r2SCAN run on amorphous InGaZnO4 with a low mass density of 5.53 g cm⁻³, In atom (bonded to 5 O; to 6 O without the defect; 3.69 Å from the defect) at interstitial H (charge -1; as H on metal; nearest metals Zn at 1.7 Å, Ga at 1.8 Å, Zn at 2.2 Å, Ga at 2.9 Å and Ga at 3.1 Å) (remark: such values missed their lab check, which had only other elements; a learned potential made the glass; usually not the lowest form at this charge) finished: ¹¹⁵In quadrupolar coupling constant C_Q = -167 MHz, ηQ = 0.79